1. amorphous InGaZnO<sub>4</sub> generated with a cooling rate of 3 K/ps, O atom (bonded to 1 In, 1 Ga and 1 Zn; 2.80 Å from the defect) at an O vacancy holding one H (charge -1; as H on metal; the missing O was bonded to 2 Ga and 1 Zn; nearest metals Zn at 1.4 Å, Ga at 1.4 Å, Ga at 2.0 Å, Zn at 3.4 Å and Zn at 3.7 Å): LAK on r2SCAN geometries (remark: such values missed their lab check; a learned potential made the glass; it may ionize in a larger cell; metals trap two of the electrons, and in HSE06 such forms are almost never as stable as charge +1) nuclear quadrupole coupling constant C_Q of ¹⁷O 5.06 MHz